Simulation summary

According to HSE06, Fe1 Ga1 (space group Pm3̄m, cubic) (remark: without LO-TO splitting) has an ω_max(Γ) of 158 1/cm.

According to HSE06, Cd1 Hg1 Se4 Zn2 (space group Cm, monoclinic) (remark: without LO-TO splitting) has an ω_max(Γ) of 205 1/cm.

At the MACE-MPA-0 (machine-learned potential) level, Al1 Ge1 Pd5 (space group P4/mmm, tetragonal) (remark: without LO-TO splitting) shows an ω_max(Γ) of 232 1/cm.

At the r2SCAN level, Cu2 F6 Te1 (space group P3̄1m, trigonal) (remark: without LO-TO splitting) shows an ω_max(Γ) of 362 1/cm.